Simulation summary

Formula  Space group  Method  Magnetic moment [μB per atom]
K2B2OS4  Pbcn  DFT-HSE06  0.00
Li4Pd  I4/m, No. 87  DFT-r2SCAN  0.00
ThRhSn  P-62m, No. 189  r2SCAN+rVV10  0.00
Sc3Pt2AuSnSb2  P3m1, No. 156  DFT-r2SCAN  0.00
Y2Pt2O7  Imma  DFT-HSE06  0.00
RaGeO3  P6_3/mmc, No. 194  HSEsol  0.00
ThMo6Se8  R-3  r2SCAN+rVV10  0.00
PbCu2WO6  Pbca, No. 61  r2SCAN+U  0.00
Cs2LiNi3RhTe6  R-3m, No. 166  r2SCAN+rVV10  0.00
CuTaWSe4  Pmn2_1, No. 31  DFT-r2SCAN  0.00
YSiBr5  P2_1/m, No. 11  DFT-r2SCAN  0.00
HfTi2B6  R-3m  r2SCAN+rVV10  0.00
K2Sr6Cd7Ge39  R3, No. 146  r2SCAN+rVV10  0.00
half-Heusler TiIrSb  F-43m  optB86b-vdW  0.00
Mg8Cu2AgIn3  P4/mmm, No. 123  DFT-r2SCAN  0.00
LaYAl2O6  Pmn21  DFT-HSE06  0.00
MgBeBN  P-3m1, No. 164  DFT-r2SCAN  0.00
beryllium diboride  R-3m, No. 166  DFT-r2SCAN  0.00
CuBe2InSe4  I-42m  DFT-HSE06  0.00
SnGe5Si4  P1  DFT-HSE06  0.00
ScPd2Si  Cmcm  DFT-r2SCAN  0.00
Cu2Ti3Nb2O12  C2  DFT-HSE06  0.00
lutetium digermanate  Fdd2, No. 43  r2SCANh  0.00
ordered HgSe1.5S0.5  P2_1, No. 4  r2SCAN+rVV10  0.00